Computed values

Calculations on thermal ALD of Rh on Rh(111) from Rh(MeCp)(chd), then O2, then H2 (doses: 10 Pa for 2 s then 100 Pa for 10 s then 100 Pa for 10 s, with 5 s purges, chd: 1,3-cyclohexadiene) with a mean-field microkinetic model on RPBE//rev-vdW-DF2 (worse than guessing on published processes) (remark: this model missed its lab check; the model has no sink for the precursor's carbon, so any that stays limits growth; no growth of Rh; that may be false, as this functional puts deposition too far uphill) yield a net Rh deposition per ALD cycle at 100 °C of 0.00 atoms/nm², a net Rh deposition per ALD cycle at 200 °C of 0.00 atoms/nm² and a net Rh deposition per ALD cycle at 300 °C of 0.00 atoms/nm².